Calculated properties

formula, symmetry, functional, D_calc [g/cm^3], atomization energy per atom [eV atom⁻¹]
Rb2TlCuF6, "Fm-3m, No. 225", r²SCAN, 5.37, 3.63